Crystal, Space group, Method, Incompressibility [GPa]
HfN3W, #62, GGA-PBEsol, 300
CuIr2O6, #12, r²SCAN+U+rVV10, 139